First-principles data

* SiFI on the silicon-terminated (021) surface of C49-phase TiSi2 (lattice parameters a < c < b): rev-vdW-DF2 minimum Si(ads)-Si(surf) bond distance 2.38 Å, F–Si bond length in the adsorbate 1.62 Å, Si–I bond length in the adsorbate 2.51 Å
* SiI3 adsorbed on Si-terminated ZrSi2(021) (axes c < a < b): rev-vdW-DF2 (remark: some starts fell apart, so it may be short-lived) minimum Si(ads)-Si(surf) bond distance 2.31 Å, nearest-neighbour I_ads–Zr_surf distance 3.27 Å, r_max(I–Si), adsorbate-internal bonds 2.56 Å
* SiH2F(ads) on Si-terminated MoSi2(112), tetragonal phase: rev-vdW-DF2 minimum Si(ads)-Si(surf) bond distance 2.34 Å, F–Si bond length in the adsorbate 1.62 Å, Si–H bond length in the adsorbate 1.50 Å
* SiCl2SiCl3 adsorbate on the Ni/Si-terminated NiSi(111) facet: rev-vdW-DF2 minimum Si(ads)-Si(surf) bond distance 2.35 Å, r_max(Cl–Si), adsorbate-internal bonds 2.08 Å, d_Si–Si of the adsorbed species 2.36 Å
* SiH2Cl2 adsorbed on Si-terminated TaSi2(10-12): rev-vdW-DF2 (remark: some starts fell apart, so it may be short-lived) minimum Si(ads)-Si(surf) bond distance 2.67 Å, nearest-neighbour Si_ads–Ta_surf distance 2.67 Å, nearest-neighbour H_ads–Ta_surf distance 1.90 Å, r_max(Cl–Si), adsorbate-internal bonds 2.12 Å, r_max(Si–H), adsorbate-internal bonds 1.71 Å
* SiCl(ads) on Si-terminated WSi2(112), tetragonal phase: rev-vdW-DF2 minimum Si(ads)-Si(surf) bond distance 2.29 Å, nearest-neighbour Si_ads–W_surf distance 2.51 Å, Si–Cl bond length in the adsorbate 2.07 Å